| Formula | Method | Remark | ΔE of reaction with adsorbates at infinite separation [eV] |
|---|---|---|---|
| CHOH* dissociation to HCO* + H* at the (10-15) surface of ruthenium | RPBE//rev-vdW-DF2 | not checked against measurements | -0.50 |
| HCOOH* + O* → HCOO* + OH* on Mo(111) | RPBE//rev-vdW-DF2 | not checked against measurements | -0.68 |